compound	case	method	remark	d$_{NN}$ of Ir [Å]
a-SiOC with 9% C and no H, with a single Ir interstitial	charge +2 e, most stable site in each amorphous cell, cell-averaged	r²SCAN	this method missed its lab check; the glass is a bond-switching model	1.84